According to DD-PBE0 on HSE06 geometries, Fe on Ga's site next to interstitial Be in wurtzite GaN (space group P63mc) (charge +2, spin 5/2, about Cs symmetry, nucleus: Ga with 4 N at 1.93 to 1.95 Å, 3.2 Å from the atom with the most spin) (remark: the isotropic part lacks core polarization) has a Fermi contact term for ⁶⁹Ga of 7.29 MHz and a dipolar hyperfine coupling T(⁶⁹Ga) (A∥ = A_iso + 2T) of 1.31 MHz.